Computed values

## Co₅Ni₃Fe₂ in #38
GGA-PBEsol results
formation energy: 0.0 eV/atom

## BaSr₄SnS₆ in #12
GGA-PBEsol results
formation energy: -1.9 eV/atom

## BaSr₃Pt₄Te₄ in #12
HSE results
formation energy: -1.3 eV/atom

## C7H3F2P in P21/m
r²SCAN+D4 results
formation energy: -0.2 eV/atom

## Sc₆Co₂Ru₃ in #71
r²SCAN results
formation energy: -0.4 eV/atom

## K4Ta3NbO12 in Im-3m
SevenNet-0 (machine-learned potential) results
formation energy: -2.6 eV/atom

## Ga₃B₄N₄P₃ in #160
rev-vdW-DF2 results
formation energy: -0.2 eV/atom

## copper(I) dicyanamide in #63
r²SCAN results
remark: doubtful: it includes the strain energy of another functional's geometry
formation energy: 0.3 eV/atom